Calculated properties

We ran PBE on Li_Ni in B2 nickel monoaluminide (1/16 substitution) and found that its substitution energy is 1.00 eV.